{"formula": "YAlN2", "sg": "No. 156", "case": "under biaxial strain of +3% in the (0001) plane, other dimensions fixed", "xc": "PBEsol", "computed smallest direct gap [eV]": 1.893}
{"formula": "marcasite-type ruthenium diarsenide", "case": "-2.25% isotropic strain within the (100) plane", "xc": "PBEsol", "computed smallest direct gap [eV]": 0.811}
{"formula": "Rb2PtC2", "sg": "No. 164", "case": "in the Cs2PtC2 lattice", "xc": "GW (G0W0 from LDA)", "computed smallest direct gap [eV]": 1.412}
{"formula": "BeCdSSe", "sg": "P3m1", "case": "-0.75% biaxial strain in the (0001) plane", "xc": "PBE0@PBE", "computed smallest direct gap [eV]": 2.591}